Compound & System & Method & Remark & Result \\
\hline
pristine (101) facet of anatase TiO$_2$ & Cl atom (bonded to Si, and to Ti of the surface) of intact adsorbed SiMe3Cl, coverage = 0.86/nm2 & r2SCAN on r2SCAN+rVV10 geometries & at best metastable, as a reacted form is lower & atoms-in-molecules (AIM) charge on Cl in the ground state -0.76 e; Bader charge of Cl with the core hole (hole charge included) -0.01 e; screening electrons gained by the adsorbate with the core hole (Bader count, which overstates charge transfer) 0.10 \\
clean (001)-oriented C54 TiSi$_2$ surface & Cl atom (bonded to Mo) of intact adsorbed MoOCl4, coverage = 0.64/nm2 & r2SCAN on r2SCAN+rVV10 geometries & the thin slab distorts; the surface is metastable, as it has a lower form; partly dissociated, with a bond stretched by over 18%; at best metastable, as a reacted form is lower; a charge-transfer final state, so the main line may lie higher & Bader charge of Cl with the core hole (hole charge included) 0.03 e; screening electrons gained by the adsorbate with the core hole (Bader count, which overstates charge transfer) 0.82 \\
bare monoclinic HfO2(001) & Cl atom (in AlCl2; bonded to Al) of reacted AlCl3 (split into AlCl2 (on Hf and O) and Cl (on Hf)), coverage 0.95 per nm² & r2SCAN on r2SCAN+rVV10 geometries & the surface is metastable, as it has a lower form; other products may be lower & atoms-in-molecules (AIM) charge on Cl in the ground state -0.80 e; Bader charge of Cl with the core hole (hole charge included) 0.05 e; screening electrons gained by the adsorbate with the core hole (Bader count, which overstates charge transfer) 0.16 \\
Si0.5Ge0.5(100), with OH on each dimer's Si and H on its Ge, on alternate sides of the row & Cl atom (bonded to Ge of the surface) of reacted Cl2 (split into Cl (on Ge) and Cl (on Si)), coverage 0.82 per nm² & r2SCAN on r2SCAN+rVV10 geometries & one random arrangement of the alloy; other products may be lower & atoms-in-molecules (AIM) charge on Cl in the ground state -0.58 e; Bader charge of Cl with the core hole (hole charge included) 0.07 e; screening electrons gained by the adsorbate with the core hole (Bader count, which overstates charge transfer) 0.33 \\
clean Ta(110) surface & Cl atom (bonded to 3 Ta of the surface) of reacted AlMe2Cl (split into C2H5Al (on Ta), H (on Ta) and Cl (on Ta)), coverage = 0.81/nm2 & r2SCAN on r2SCAN+rVV10 geometries & other products may be lower & atoms-in-molecules (AIM) charge on Cl in the ground state -0.74 e; Bader charge of Cl with the core hole (hole charge included) -0.18 e; screening electrons gained by the adsorbate with the core hole (Bader count, which overstates charge transfer) 0.52 \\
bare NiSi(010), in the setting Pnma, whose b is the shortest axis & Cl atom (bonded to P) of intact adsorbed PCl3, coverage 0.89 per nm² & r2SCAN on r2SCAN+rVV10 geometries & the thin slab distorts; the surface is metastable, as it has a lower form; at best metastable, as a reacted form is lower & atoms-in-molecules (AIM) charge on Cl in the ground state -0.49 e; Bader charge of Cl with the core hole (hole charge included) 0.04 e; screening electrons gained by the adsorbate with the core hole (Bader count, which overstates charge transfer) 0.77 \\
β-Si$_3$N$_4$ (0001) with surface densities of 6.0 nm⁻² for NH$_2$ and 6.0 nm⁻² for NH & Cl atom (in Cl2Sb; bonded to Sb; one of 2 alike) of the adsorbed product of the step N-H* + SbCl3 → N-SbCl2* + HCl, coverage = 0.67/nm2 & r2SCAN on r2SCAN+rVV10 geometries & the product may have lower forms & atoms-in-molecules (AIM) charge on Cl in the ground state -0.59 e; range of initial-state Cl 2p3/2 core-level shifts among like atoms (max − min) 0.16 eV \\
dried amorphous SiO2, with strained, exposed Si and 1.4 free OH per nm² & Cl atom (bonded to Hf, and to Si of the surface; Cl-Hf 2.65 Å, Cl-surface Si 2.21 Å) of intact adsorbed HfCp2Cl2, coverage 0.69 per nm² & r2SCAN on r2SCAN+rVV10 geometries & one small patch, and a learned potential made the glass; the surface is metastable, as it has a lower form & atoms-in-molecules (AIM) charge on Cl in the ground state -0.71 e; Bader charge of Cl with the core hole (hole charge included) -0.01 e; screening electrons gained by the adsorbate with the core hole (Bader count, which overstates charge transfer) 0.14 \\
clean (110) surface of In$_{0.5}$Ga$_{0.5}$As & Cl atom (bonded to Cl, and to Ga of the surface) of intact adsorbed Cl2, coverage = 0.69/nm2 & r2SCAN on r2SCAN+rVV10 geometries & the alloy is an ordered stand-in; at best metastable, as a reacted form is lower; less sure, as electrons probably drifted into a level that the hole pulls down & Bader charge of Cl with the core hole (hole charge included) 0.09 e; screening electrons gained by the adsorbate with the core hole (Bader count, which overstates charge transfer) 0.65 \\
hydroxylated (0001) surface of hexagonal La$_2$O$_3$ with 10.0 OH groups per nm² & Cl atom (in Cl2HSi; bonded to Si; accepting an H bond from O; one of 2 alike) of reacted SiHCl3 (split into Cl2HSi (on O) and Cl (on La)), coverage = 0.83/nm2 & r2SCAN on r2SCAN+rVV10 geometries & one of several forms of this termination; the surface is metastable, as it has a lower form; other products may be lower & atoms-in-molecules (AIM) charge on Cl in the ground state -0.76 e; range of initial-state Cl 2p3/2 core-level shifts among like atoms (max − min) 0.09 eV \\
hydroxylated wurtzite ZnO(0001) (5.6 bridging OH/nm²) & Cl atom (in ClHOSn; bonded to Sn) of the adsorbed product of the step O-SnCl3* + H2O → O-SnCl2(OH)* + HCl (earlier: SnCl4 binds at O-H and loses Cl as HCl), coverage = 0.92/nm2 & r2SCAN on r2SCAN+rVV10 geometries & the slab has an unscreened polarization field; the product may have lower forms & atoms-in-molecules (AIM) charge on Cl in the ground state -0.56 e \\